Calculated properties

Calculations on SnRbH in P2_1/m, No. 11 (with the lattice vectors of KSnH) with PBEsol+SOC yield a lowest optical phonon at the zone centre (negative if imaginary) of 64.56 cm⁻¹.
Calculations on ScGaAl2N4 in P-42m (-4.5% uniaxial strain along [001], other dimensions held) with DD-r²SCANH yield a calculated smallest direct gap of 5.300 eV.